- WNi8 (I4/mmm), (001) surface, 5.3 Å film: PBEsol mean density of states in a window of roughly ±0.2 eV centred on E_F 1.556 states/eV per atom